## CaFe2O4-type CaCo₂O₄, +1% uniaxial strain along [100]
PBEsol results
E_strain: 0.723 meV atom⁻¹
uniaxial normal stress (compression negative): 2.707 GPa

## orthorhombic IrNiGeSi (Pmn2₁, No. 31)
PET-OMat-S (machine-learned potential) results
bulk modulus B_0: 164 GPa

## tetragonal FeCo₂PdNi₄ (P4̄m2, No. 115)
MACE-MPA-0 (machine-learned potential) results
c44: 126.4 GPa
Poisson's ratio (Voigt–Reuss–Hill average): 0.289
polycrystalline longitudinal elastic wave velocity v_l: 5.938 km s⁻¹
speed of sound (shear waves, polycrystal): 3.234 km s⁻¹
Θ_D (elastic): 472.9 K

## hexagonal RuCu₃ (P6̄m2, No. 187)
PBEsol results
electronic density of states near the Fermi level (within about 0.2 eV): 0.777 states/eV per atom
average band velocity magnitude at E_F: 4.423 10⁵ m/s

## CoNiCu2 (Pmm2)
PBEsol results
remark: doubtful: it includes the strain energy of another functional's geometry
heat of formation: 0.07 eV per atom

## orthorhombic Na₃BiO₄ (Cmmm, No. 65)
PBEsol results
longest Na bond length in the first coordination shell: 2.669 Å

## trigonal ScCu₂InO₄ (P3̄m1, No. 164)
LDA results
volume per atom: 12.7 Å³ per atom

## trigonal SnGe₂Te₃ (P3̄m1, No. 164), +2% biaxial strain in the (0001) plane, other dimensions held
PBEsol results
E_strain: 7.702 meV atom⁻¹
average in-plane normal stress (+ tensile, − compressive): 2.261 GPa

## baddeleyite-type NbNO (P21/c), +3% uniaxial strain along [001], other dimensions held
PBE results
remark: doubtful
E_strain: 11.77 meV atom⁻¹

## MoP (P-6m2), -3% uniaxial strain along [11-20]
PBE results
electronic density of states near the Fermi level (within about 0.2 eV): 0.367 states/eV per atom
average band velocity magnitude at E_F: 6.497 10⁵ m/s
E_strain: 11.91 meV atom⁻¹
uniaxial normal stress (compression negative): -8.842 GPa

## ZrNbO4 (P-4m2)
LDA results
remark: doubtful: it includes the strain energy of another functional's geometry
heat of formation: -3.28 eV per atom

## WCoNi2 (Pmmm)
r2SCAN+rVV10 results
remark: not the ground state
net magnetization: 0.00 Bohr magnetons per atom

## monoclinic TiSiO₄ (C2, No. 5), +1% biaxial strain in the (001) plane
PBEsol results
theoretical E_g^dir: 3.848 eV

## monoclinic AlB₃N₂P₂ (Cm, No. 8)
PBE+D3(BJ) results
electronic density of states near the Fermi level (within about 0.2 eV): 0.161 states/eV per atom

## rhombohedral La₂WSe₆ (R3̄, No. 148), at 1.5 GPa
PET-OMat-S (machine-learned potential) results
volume per atom: 24.9 Å³ per atom

## orthorhombic TaWO₄ (Cmmm, No. 65)
PBEsol results
electronic density of states near the Fermi level (within about 0.2 eV): 0.436 states/eV per atom